First-principles data

According to r2SCAN+D3(BJ)-ATM, Sn replacing Se (site 1 of 2) in beta-selenium(IV) oxide (1 of 16 replaced) has an energy of substitution of -2.25 eV. At the PBEsol level, a (112̄0)-oriented surface of AlTa₂C in R3m, no. 160 (9.2 Å thick) shows a vacuum work function of 3.76 eV. At the HSE06 level, Co replacing Mn in a sheet of MnCa₂I₆ (1 of 4 replaced) shows a conduction band minimum below the vacuum level of 3.88 eV. According to SevenNet-0+D3(BJ) (machine-learned potential), Hg₃CdSe₄ in Pmn2₁, no. 31 has a formation energy of -0.27 eV atom⁻¹. At the PBEsol level, the (11-20) surface of Co3Ni2Ag in P-6m2 (5.1 Å film) shows a mean nearest-neighbour (NN) spacing of 2.383 Å, a height difference between the highest and lowest nuclei in the film of 4.476 Å and a shortest interatomic distance of 2.323 Å. According to HSE06, a (100)-oriented surface of Pd₄La₂P₃ in I4̄m2, no. 119 (6.2 Å thick) has a vacuum work function of 3.98 eV. At the vdW-DF3-opt2 level, the (11-20) surface of delafossite ScCuO2 in R-3m (6.4 Å film) (remark: doubtful: it includes the strain energy of another functional's geometry) shows a surface energy of 1.19 J m⁻². According to PBEsol, a neutral Te vacancy (site 5 of 6) in Zn7SeTe6 in R3m (42-atom cell) has a mean outward displacement of first-shell atoms from the defect site of -0.417 Å and a maximum host-atom displacement of 0.856 Å. According to r2SCAN, a neutral Sn antisite on the In site (site 1 of 2) in SnIn₂YSe₄ in P2/m, no. 10 (32-atom simulation cell) has a mean outward displacement of first-shell atoms from the defect site of 0.001 Å and a maximum host-atom displacement of 0.032 Å. At the HSE06 level, a (101̄0)-oriented surface of In₂AuPd in P3̄m1, no. 164 (3.6 Å thick) shows a computed bandgap energy of 0.00 eV. According to PBEsol+D3, MgSrSe₂ in R3̄m, no. 166 has an atomic volume of 24.6 Å³/atom. At the r2SCAN level, Ga₄Cu₂P₂Se₃S in C2, no. 5 shows a transverse acoustic velocity vT in polycrystalline form of 2.836 km s⁻¹ and a Debye temperature from elastic constants of 342.6 K.